DFT results

| compound | symmetry | system | method | remark | result |
|---|---|---|---|---|---|
| the reaction Ru(chd)(CO)3* → Ru(cyclo[CH2CHCHCHCHCH])(CO)3* + H* on Ru(10-15) precovered with 1.2 chd per nm² | - | 1.69 nm² cell, chd: 1,3-cyclohexadiene | harmonic transition-state theory on r2SCAN+rVV10//rev-vdW-DF2 | the same calculation in rev-vdW-DF2 missed its lab check on clean surfaces' barriers; an adsorbed state may be short-lived; no saddle, as the path falls straight to the products; may be too fast, as any rise to the separated fragments isn't counted | log10 k_fwd (s⁻¹) at 200 °C 12.5; log10 k_fwd (s⁻¹) at 300 °C 12.6; log10 k_fwd (s⁻¹) at 400 °C 12.7 |
| indium gallium oxide (amorphous, 1 In per 5 Ga) | - | Ga atom (with a share of the trapped electrons; neighbours O at 1.86, 1.88 and 1.92 Å; nearest metal Ga at 2.59 Å; 1.59 Å from the defect) at an O vacancy (charge 0; the missing O was bonded to 3 Ga; nearest metals Ga at 1.4 Å, Ga at 1.6 Å, Ga at 2.8 Å, Ga at 3.2 Å and Ga at 3.4 Å) | LAK on r2SCAN geometries | such values missed their lab check; a learned potential made the glass; the sign means little, as η is near 1 | ⁷¹Ga NMR quadrupolar coupling parameter C_Q 11.5 MHz; η (EFG) 0.92 |
| polar orthorhombic ZrO2 (No. 29) with 3.12% of the anions replaced by N and 1.56% of the O sites vacant to balance charge | - | lattice-matched to the (001) plane of the polar phase at -2% biaxial strain, in its own lowest-energy orientation, Zr32O61N2 supercell | PBEsol | not checked against measurements | shortest pseudocubic lattice parameter 4.953 Å; middle pseudocubic lattice parameter 5.146 Å; longest pseudocubic lattice parameter 5.277 Å |
| Cu6Sn5 | #15 | η′-phase structure, axes b < c < a, β = 98°, in shear on (110) along [1-10], other stresses relaxed | r2SCAN | - | length of the most stretched Cu–Sn bond at 0% shear strain 2.841 Å; length of the most stretched Cu–Sn bond at 1.4% shear strain 2.862 Å; length of the most stretched Cu–Sn bond at 3.5% shear strain 2.894 Å; length of the most stretched Cu–Sn bond at 7% shear strain 2.957 Å; length of the most stretched Cu–Sn bond at 10.5% shear strain 3.051 Å; length of the most stretched Cu–Sn bond at 14% shear strain 3.186 Å |